DFT results

compound & symmetry & system & theory & remark & result \\
\hline
baddeleyite (ZrO₂) & - & fluorine atom occupying an oxygen lattice site, Wyckoff position 4e, coordinated by 3 Zr and 1 O at an average distance of 2.21 Å & r2SCAN & - & Bader charge of the F atom (defect charge +1) -0.80 e \\
hafnon (HfSiO₄) & - & fluorine atom occupying an oxygen lattice site & r2SCAN & - & Bader charge of the F atom (defect charge +1) -0.88 e; Bader charge of the F atom (defect charge -1) -0.78 e \\
cristobalite-like GeSe₂ & I4̄2d & fluorine atom occupying a selenium lattice site & r²SCAN+rVV10 & - & Bader charge of the F atom (defect charge +1) -0.75 e; Bader charge of the F atom (defect charge -1) -0.74 e \\
F on N's site in a stack of monoclinic ZrO₂(010) between TiN(001) electrodes with 5.5 more O per nm² & - & site in the electrode's interface layer (interface 1), CN(Ti) = 5, 9.2×10¹³ cm⁻² & PBEsol & one site in one model & Bader charge of the F atom -0.83 e \\
cubic Y2O3 & Ia-3 & interstitial F & r2SCAN & - & Bader charge of the F atom (defect charge -1) -0.84 e \\
2H-WSe₂ & P6₃/mmc & fluorine atom occupying a selenium lattice site & r²SCAN+rVV10 & - & Bader charge of the F atom (defect charge +1) -0.73 e; Bader charge of the F atom (defect charge 0) -0.74 e; Bader charge of the F atom (defect charge -1) -0.75 e \\
CuAu-I GaAlAs₂ & - & fluorine atom occupying an arsenic lattice site, alloy with ordered site occupancies & r2SCAN & - & Bader charge of the F atom (defect charge +2) -0.97 e; Bader charge of the F atom (defect charge 0) -1.00 e; Bader charge of the F atom (defect charge -2) -1.00 e \\
rutile (TiO₂) & - & fluorine interstitial defect & r2SCAN & the guest may have taken a host atom's site & Bader charge of the F atom (defect charge +1) -0.77 e \\
alpha-Al₂O₃ & - & fluorine atom occupying an oxygen lattice site & r2SCAN & - & Bader charge of the F atom (defect charge +1) -0.95 e; Bader charge of the F atom (defect charge -1) -1.00 e \\
alpha-quartz GeO₂ & P3₁21 & fluorine interstitial defect & r2SCAN & - & Bader charge of the F atom (defect charge +1) -0.71 e; Bader charge of the F atom (defect charge 0) -0.64 e; Bader charge of the F atom (defect charge -1) -0.77 e \\
FeSi-type RuSi & P2₁3 & fluorine interstitial defect & r2SCAN & - & Bader charge of the F atom (defect charge +1) -0.89 e; Bader charge of the F atom (defect charge 0) -0.89 e \\
interstitial F in a stack of orthorhombic Hf0.5Zr0.5O2 between TiN(111) electrodes with 5.6 more O per nm² & - & embedded 1.6 Å in the electrode at interface 1, 6.3×10¹³ cm⁻² & PBEsol & one site in one model; the defect moves or rebonds away from this site & Bader charge of the F atom -0.85 e \\
tetragonal perovskite PbTiO₃ & - & fluorine interstitial defect & r2SCAN & the guest may have taken a host atom's site & Bader charge of the F atom (defect charge +1) -0.77 e \\
F replacing C in the Ti₃AlC(001)/m-HfO₂(001)/Ti₃AlC(001) MIM stack & - & 2.1 Å deep in the electrode from interface 1, site with 6 Ti nearest neighbours, areal density 7.5×10¹³ cm⁻² & PBEsol & one site in one model & Bader charge of the F atom -0.91 e \\
WO₃ & P2₁/c & fluorine interstitial defect & r2SCAN & - & Bader charge of the F atom (defect charge +2) -0.71 e; Bader charge of the F atom (defect charge +1) -0.71 e; Bader charge of the F atom (defect charge -1) -0.66 e \\